{"compound": "Ga₂Pt₂Ti₃", "space_group": "C2/m, no. 12", "method": "r²SCAN", "electrons per atom (filled shells, Ti 3d)": 2.8, "band centre from the Fermi level (filled shells, Ti 3d) [eV]": -1.95, "electrons per atom (filled shells, Pt 5d)": 8.9, "band centre from the Fermi level (filled shells, Pt 5d) [eV]": -4.26, "electrons per atom (filled shells, Ga 4s)": 1.1, "band centre from the Fermi level (filled shells, Ga 4s) [eV]": -7.09}